formula & case & functional & spin-up minus spin-down electron count in the atom's Voronoi cell [electrons] \\
\hline
diamond cubic silicon & Sb-C pair (Sb_Si–C_i), charge +2, spin 1/2, about Cs symmetry, nucleus: Si with 1 C at 1.77 Å and 2 Si at 2.29 Å, 1.77 Å from the atom with the most spin & DD-PBE0 on HSE06 geometries & 0.010 \\